Simulation summary

Calculations on an isolated neutral O–Na atom pair (lowest electronic state found, positive if the Na end is positive) with scalar-relativistic r²SCAN yield a μ(R = 1.3 Å) of 5.70 D, a μ(R = 1.4 Å) of 5.96 D, a μ(R = 1.5 Å) of 6.23 D and a μ(R = 1.6 Å) of 6.54 D.
With DFT-r2SCAN, we obtain for Os_Al in wurtzite AlN in P6_3mc (in its lowest form at each charge) (remark: not checked against measurements) a lowest principal elastic dipole moment at charge -1 and E_F = E_v (positive sign: defect expands the lattice) of -5.0 eV, an intermediate principal value of the elastic dipole tensor (positive = expansive) for charge state -1, Fermi level at the VBM of 16.2 eV and a maximum principal elastic dipole, charge -1, E_F − E_VBM = 0 (positive for expansion) of 16.2 eV.
With transition-state theory on rev-vdW-DF2//r²SCAN+rVV10, we obtain for bis(ethylcyclopentadienyl)ruthenium adsorbed on OH-passivated 4H-SiC(0001) (one Si–OH bond per topmost Si) (0.98 nm² cell, gas at 10 Pa) (remark: not checked against measurements; on the hexagonally stacked one of this polytype's two terraces) a log10 of the equilibrium fractional coverage of the molecular (non-dissociated) precursor state at 250 °C, ignoring its reactions of -7.7.
With PBE0-D3(BJ)//ωB97X-D3(BJ), we obtain for the gas-phase dissociation Ni(CO)3(thf) → Ni(CO)2(thf) + CO (thf: tetrahydrofuran) (remark: not checked against measurements) a bond strength (BDE, 0 K) of 1.10 eV.
Calculations on H interstitial at the asymmetric 70° (10 -6 -4 1)/(8 -6 -2 -9) grain boundary in hcp Ru (site ranked 2 of 112 from the most stable by a learned potential, 0.99 solute atoms per nm²) with RPBE (remark: not checked against measurements) yield an impurity segregation energy from the most stable site in the ruthenium bulk (negative if the impurity is bound) of -0.30 eV.
Calculations on the etch step (*O)2Si(OH)2 + HF(g) + HF(g) → (*O)SiF(OH)2 + *OH + HF(g) (HF breaking the Si-O back bond, with a second HF as the proton's relay) on hydroxylated low-quartz SiO2(0001) with 9.7 geminal Si-OH per nm² (1.44 nm² cell) with r²SCAN+rVV10 (remark: the saddle covers only a later part of the step) yield a lower bound on the imaginary frequency of the transition state of 108 1/cm.
With r²SCAN+rVV10, we obtain for a hydroxyl-terminated MgO(111) slab with 13.1 bridging OH per nm², modified by substituting Cl for 9.8 OH per nm² (0.92 nm² cell) (remark: a rebuilt layer, which a real surface needn't reach; from a provisional projection; this coverage is unstable against its neighbours, or a lower structure was missed) an avg. ICOHP (Mg–O back bonds, intact), before modification, surface Mg binding 1 added Cl of -1.40 eV and a mean ICOHP per intact Mg–O back bond in the modified surface, surface Mg carrying 1 added Cl of -1.46 eV.
Calculations on the gas-phase dissociative ionization e⁻ + GeH3(NHMe) → GeH3 + NHMe⁺ (rearranged) + 2 e⁻ with B2GP-PLYP-D3(BJ)//ωB97X-D3(BJ) (remark: not checked against measurements) yield a minimum energy thermochemically required for the reaction at 0 K of 9.24 eV.
Calculations on the aqueous conversion of [Cu(C6H5O)(H2O)5]⁺ (octahedral, doublet, ligand bound by 1 phenolic O) to [Cu(C6H5O)(H2O)4]⁺ (square pyramidal, doublet, ligand bound by 1 phenolic O) (balanced by liquid water; ligand, in any protonation state: phenolate) with ωB97M-V/SMD//B3LYP-D4 with no outer waters (remark: not checked against measurements) yield a change in standard Gibbs free energy at 25 °C of 1.0 kJ/mol.
Calculations on an added F atom (bonded to 1 Hf at 2.09 Å and 2 In at 2.29 to 2.31 Å; 0.3 Å into the amorphous In2O3 from the interface) at an O vacancy with added 2 F (charge 0; 0.8 Å into the amorphous In2O3 from the interface) in a stack of amorphous HfO2 film on amorphous In2O3 with DFT-HSE06 (remark: one small model of the interface) yield an IAO-derived net atomic charge q(F) in the ground state of -0.49 e.
With r²SCAN+rVV10, we obtain for wurtzite AlN with Zn on 16.7% of the cation sites and Ta on 8.33% of the cation sites (stress-free, one quasi-random Al36Zn8Ta4N48 cell) a V/N_cation of 21.80 Å^3, a lattice parameter ratio c/a of 1.595 and a mean wurtzite u value of 0.3816.
With r²SCAN+rVV10//rev-vdW-DF2, we obtain for the reaction SiF3CH3* → SiF2CH3* + F* on Si-terminated CoSi2(111) (remark: the same calculation in rev-vdW-DF2 missed its lab check) an energy barrier for the surface reaction from the adsorbed initial state of 1.12 eV and an E_TS relative to the gas-phase reactant of 0.82 eV.
Calculations on an O atom (neighbours Zn at 1.98 Å (which has 3 O), Zn at 2.04 Å (4 O), In at 2.13 Å (6 O), In at 2.14 Å (5 O); 2.67 Å from the defect) at an O vacancy holding one H (charge +1; as H on metal; the missing O was bonded to 2 In, 1 Ga and 1 Zn; nearest metals Ga at 1.7 Å, Zn at 2.0 Å, In at 2.6 Å, In at 2.9 Å and Ga at 3.2 Å) in amorphous InGaZnO4 of low density (5.53 g/cm³) with LAK ΔSCF on r²SCAN geometries (remark: not checked against measurements; a learned potential made the glass; without the cell's charged background, about 0.2 eV higher per unit of positive charge) yield an O 1s binding energy relative to the average for oxygen in the defect-free film of 0.22 eV.
Calculations on Pnma Rh2Si(010) with one adsorbed N atom per cell (80 Å² surface cell) with LAK + Boltzmann transport (remark: the same calculation in r2SCAN missed its lab check on pure metals; a wider cell would probably scatter more) yield a non-specularity 1 − p of electron scattering (0 if specular) of 0.659, a dρ/d(1/t) per surface in the thick-film limit, averaged over transport directions of 15.78 μΩ cm nm, a one surface's contribution to (ρ − ρ_0)d in a thick film with current along [100] of 20.93 μΩ cm nm, a one surface's contribution to (ρ − ρ_0)d in a thick film with current along [001] of 10.63 μΩ cm nm, a diffuse scattering cross-section per defect, σ_diff of 16.0 Å² and a Δ(ρd) at 1 defect/nm², relative to the clean surface of 3.84 μΩ cm nm.
With ωB97M-V/SMD//B3LYP-D4, we obtain for the first intermediate in the aqueous cleavage of the Si-P bond of SiH2(OH)-PH2 (a cluster model of phosphorus-doped silicon) by F⁻ (3 further explicit waters, etchant at 1 mol/L, associative path; at this point: adduct) a Si-P Wiberg bond order (bond to the leaving group) of 0.90, an IAO charge on the central Si atom of 1.05 e, a charge of the departing P atom in the intrinsic atomic orbital basis of -0.24 e and a Si-F WBO (newly formed bond) of 0.37.
With DFT-r2SCAN, we obtain for Al on W's site paired with one W vacancy in Al5W in P6322 (remark: not checked against measurements; its lowest form is Al vacancy plus 2 × Al on W's site; uses lower magnetic states in which it wasn't relaxed) a ΔV_m for basal-plane hops of 4.9 Å^3, a ν* (Vineyard), ⊥ c of 950 THz and a magnitude of the imaginary frequency at the saddle point for basal-plane migration of 3.0 THz.
With DFT-HSE06, we obtain for Mg on Ga's site in zinc-blende GaAs in F-43m (charge -1) an on-site IFC of Mg (isotropic) of 7.6 eV/Å².
Calculations on an isolated pair of neutral Ge and In atoms (lowest electronic state found) with scalar-relativistic r²SCAN yield a relative energy E_rel of the second-lowest vs. the lowest electronic configuration found at 0.35 Å of 0.77 eV, a relative energy E_rel of the second-lowest vs. the lowest electronic configuration found at 1 Å of 0.28 eV, a relative energy E_rel of the second-lowest vs. the lowest electronic configuration found at 1.1 Å of 0.39 eV, a relative energy E_rel of the second-lowest vs. the lowest electronic configuration found at 1.2 Å of 0.86 eV, a relative energy E_rel of the second-lowest vs. the lowest electronic configuration found at 1.8 Å of 0.65 eV and a relative energy E_rel of the second-lowest vs. the lowest electronic configuration found at 2 Å of 0.03 eV.
Calculations on Sb-substituted R3m InGaZnO4 (Ga-site fraction 4%, dopant density 4.9×10²⁰ cm⁻³) (crystal with Ga and Zn in separate layers, periodic array of neutral dopants, at the undoped r2SCAN lattice, no spin-orbit coupling) with TASK on r²SCAN geometries (remark: not checked against measurements) yield a calculated mean energy of the Sb s level in the gap (above the valence band edge) of 1.97 eV, a calculated bottom of the Sb s level in the gap (above the valence band edge) of 1.83 eV, a calculated top of the Sb s level in the gap (above the valence band edge) of 2.00 eV, a filling of the Sb s level in the gap of 100 % and a share on Sb of the Sb s level in the gap of 32 %.
Calculations on an O atom (of a hydroxyl; neighbours Ga at 1.89 Å (which has 4 O), Zn at 2.06 Å (4 O); H at 0.965 Å; 0.97 Å from the defect) at interstitial H (charge +1; as a hydroxyl; nearest metals Ga at 2.4 Å, Zn at 2.6 Å, Zn at 2.7 Å, Zn at 2.8 Å and Ga at 3.2 Å) in amorphous oxide with a metal composition of In:Ga:Zn = 1:3:6 with HSE06 on r²SCAN geometries (remark: such values missed their lab check; a learned potential made the glass) yield a ¹⁷O quadrupolar coupling constant C_Q of -7.13 MHz and an asymmetry parameter η of the electric field gradient tensor of 0.81.
Calculations on Ta2PdSe6 (tantalum palladium selenide) in C2/m (r2SCAN structure, axes b < c < a) with HSE06 + Boltzmann transport with a constant mean free path (remark: the same calculation in r2SCAN missed its lab check; without dispersion, so weakly bound layers or chains may lie too far apart; the mean Hall coefficient's sign depends on the scattering that is assumed; so anisotropic that a polycrystal's value can lie far from the mean; numerically unsure, as it hardly conducts in one direction) yield a n_H(295 K) from the magnitude of the mean Hall coefficient of 0.0733 ×10²² cm⁻³.
With r²SCAN ΔSCF on r²SCAN+rVV10 geometries, we obtain for a C atom (bonded to N and 2 C; C-N 1.35 Å, C-C 1.41 to 1.43 Å) of intact adsorbed benzotriazole on clean RuAl(110) (coverage 1.00 per nm²) (remark: not checked against measurements) a core-level C 1s binding-energy shift (relative to C bonded to N and 2 C in gaseous benzotriazole, 1.36, 1.39 and 1.41 Å from its heavy neighbours, after adding the adsorbate-free surface's work function) of -1.60 eV, an initial-state part of the C 1s shift (relative to C bonded to N and 2 C in gaseous benzotriazole, 1.36, 1.39 and 1.41 Å from its heavy neighbours, after adding the adsorbate-free surface's work function) of 1.33 eV and a final-state (screening) part of the C 1s shift (relative to C bonded to N and 2 C in gaseous benzotriazole, 1.36, 1.39 and 1.41 Å from its heavy neighbours, after adding the adsorbate-free surface's work function) of -2.93 eV.
Calculations on Co_Hf in ordered Hf0.5Zr0.5O2 in Pc (net spin 2 μB at charge +1 and 3 μB at charge 0, in a metastable form at charge 0) with DFT-HSE06 (remark: the same atoms are lower as another defect; such values missed their lab check) yield an E(q = +1, R_eq of q = 0) − E(q = +1, R_eq of q = +1) of 1.20 eV, a Huang–Rhys factor in charge state +1, starting from the geometry of charge state 0 of 30, an accepting-mode phonon energy ħΩ for charge state +1, along the +1/0 configuration coordinate of 34 meV, an E(q = 0, R_eq of q = +1) − E(q = 0, R_eq of q = 0) of 1.28 eV, a Huang–Rhys factor in charge state 0, starting from the geometry of charge state +1 of 35 and an accepting-mode phonon energy ħΩ for charge state 0, along the +1/0 configuration coordinate of 31 meV.
With DFT-HSE06, we obtain for defect complex of an oxygen vacancy and an added hydrogen atom near the a-HfO2/a-InGaZn4O7 heterointerface (0.6 Å into the amorphous InGaZn4O7 from interface 1) (remark: one site in one model; shallow levels aren't counted; the passivant doesn't stay bonded at the defect; a nearby site is lower; a lower state of another sort isn't counted; includes a wider rearrangement of the stack; its depth differs with its charge) a q for E_VBM ≤ E_F ≤ E_CBM in a-InGaZn4O7 of 3 e.